First-principles data

Q: What does r2SCAN give for BaCd2Ge2 [I4/mmm, #139]?
A: The mean Bader atomic volume of barium is 27.4 Å3, the mean Bader atomic volume of cadmium is 22.9 Å3 and the mean Bader atomic volume of germanium is 26.2 Å3.

Task: estimate the r2SCAN result for Ti2V2Mo3 [C2/m].
Answer: mean Bader atomic volume of titanium 11.3 Å3, mean Bader atomic volume of vanadium 14.8 Å3 and mean Bader atomic volume of molybdenum 18.4 Å3

Task: estimate the r2SCAN result for Ca2LaAg4 [Immm].
Answer: mean Bader atomic volume of calcium 16.3 Å3, mean Bader atomic volume of lanthanum 24.6 Å3 and mean Bader atomic volume of silver 31.4 Å3

Q: What does r2SCAN+U give for Ce4MoO10 [R-3m]?
A: The mean Bader atomic volume of cerium is 14.7 Å3, the mean Bader atomic volume of molybdenum is 11.2 Å3 and the mean Bader atomic volume of oxygen is 12.1 Å3.

Task: estimate the r2SCAN result for HfSnMoO6 [P4_2nm, #102].
Answer: mean Bader atomic volume of hafnium 10.0 Å3, mean Bader atomic volume of tin 10.0 Å3, mean Bader atomic volume of molybdenum 10.7 Å3 and mean Bader atomic volume of oxygen 13.0 Å3

Q: What does r2SCAN give for CoNiAs [Pnma, #62]?
A: The mean Bader atomic volume of cobalt is 10.5 Å3, the mean Bader atomic volume of nickel is 11.0 Å3 and the mean Bader atomic volume of arsenic is 14.4 Å3.

Task: estimate the r2SCAN result for EuGeSbO6 [P312, #149].
Answer: mean Bader atomic volume of europium 15.7 Å3, mean Bader atomic volume of germanium 6.1 Å3, mean Bader atomic volume of antimony 8.9 Å3 and mean Bader atomic volume of oxygen 13.7 Å3

Task: estimate the r2SCAN result for LaYIrZn [F-43m, #216].
Answer: mean Bader atomic volume of lanthanum 21.3 Å3, mean Bader atomic volume of yttrium 16.0 Å3, mean Bader atomic volume of iridium 31.8 Å3 and mean Bader atomic volume of zinc 21.6 Å3

Task: estimate the r2SCAN+rVV10 result for Cs2ThTe3 [C2/m, #12].
Answer: mean Bader atomic volume of cesium 41.0 Å3, mean Bader atomic volume of thorium 25.0 Å3 and mean Bader atomic volume of tellurium 53.5 Å3

Task: estimate the r2SCAN+U result for Sr4ScV3O12 [I4/mmm, #139].
Answer: mean Bader atomic volume of strontium 15.5 Å3, mean Bader atomic volume of scandium 7.7 Å3, mean Bader atomic volume of vanadium 6.5 Å3 and mean Bader atomic volume of oxygen 12.3 Å3

Task: estimate the r2SCAN result for Pt9In2Ga [P4/mmm, #123].
Answer: mean Bader atomic volume of platinum 17.0 Å3, mean Bader atomic volume of indium 12.7 Å3 and mean Bader atomic volume of gallium 10.3 Å3

Task: estimate the r2SCAN+U result for NaPuCl5 [C2/c].
Answer: mean Bader atomic volume of sodium 10.5 Å3, mean Bader atomic volume of plutonium 17.8 Å3 and mean Bader atomic volume of chlorine 33.0 Å3

Q: What does r2SCAN give for YScPd6 [P4/mmm]?
A: The mean Bader atomic volume of yttrium is 13.1 Å3, the mean Bader atomic volume of scandium is 10.0 Å3 and the mean Bader atomic volume of palladium is 18.1 Å3.

Task: estimate the r2SCAN+rVV10 result for GeTeSe [Pmm2].
Answer: mean Bader atomic volume of germanium 18.3 Å3, mean Bader atomic volume of tellurium 36.0 Å3 and mean Bader atomic volume of selenium 31.5 Å3

Q: What does r2SCAN give for Hf2ZrCo [Pnma]?
A: The mean Bader atomic volume of hafnium is 19.7 Å3, the mean Bader atomic volume of zirconium is 17.9 Å3 and the mean Bader atomic volume of cobalt is 21.1 Å3.

Task: estimate the r2SCAN result for LaMg16Al12 [I-43m, #217].
Answer: mean Bader atomic volume of lanthanum 23.2 Å3, mean Bader atomic volume of magnesium 8.4 Å3 and mean Bader atomic volume of aluminum 35.5 Å3

Q: What does r2SCAN+rVV10 give for Cs2SiSe3 [C2/m, #12]?
A: The mean Bader atomic volume of cesium is 39.7 Å3, the mean Bader atomic volume of silicon is 8.8 Å3 and the mean Bader atomic volume of selenium is 42.6 Å3.

Task: estimate the r2SCAN result for LuNi4P2 [P4_2/mnm, #136].
Answer: mean Bader atomic volume of lutetium 12.8 Å3, mean Bader atomic volume of nickel 11.0 Å3 and mean Bader atomic volume of phosphorus 15.0 Å3

Q: What does r2SCAN give for Fr3RbF4 [Cmmm]?
A: The mean Bader atomic volume of francium is 39.6 Å3, the mean Bader atomic volume of rubidium is 28.1 Å3 and the mean Bader atomic volume of fluorine is 18.4 Å3.

Task: estimate the r2SCAN result for SrAgGe2 [Pnma, #62].
Answer: mean Bader atomic volume of strontium 19.6 Å3, mean Bader atomic volume of silver 22.8 Å3 and mean Bader atomic volume of germanium 25.0 Å3

Q: What does r2SCAN give for Sr2Pt4Ga3As [P-4m2, #115]?
A: The mean Bader atomic volume of strontium is 17.8 Å3, the mean Bader atomic volume of platinum is 25.0 Å3, the mean Bader atomic volume of gallium is 14.6 Å3 and the mean Bader atomic volume of arsenic is 18.8 Å3.

Task: estimate the r2SCAN result for Pb4O(BO3)(PO4) [P2_1/c, #14].
Answer: mean Bader atomic volume of lead 22.5 Å3, mean Bader atomic volume of boron 1.7 Å3, mean Bader atomic volume of phosphorus 2.9 Å3 and mean Bader atomic volume of oxygen 15.0 Å3

Q: What does r2SCAN give for Ti2CoRh [Fm-3m, #225]?
A: The mean Bader atomic volume of titanium is 9.7 Å3, the mean Bader atomic volume of cobalt is 15.7 Å3 and the mean Bader atomic volume of rhodium is 21.5 Å3.

Task: estimate the r2SCAN result for Y3Mg3Rh2Zn [P-62m, #189].
Answer: mean Bader atomic volume of yttrium 17.1 Å3, mean Bader atomic volume of magnesium 8.0 Å3, mean Bader atomic volume of rhodium 37.6 Å3 and mean Bader atomic volume of zinc 39.3 Å3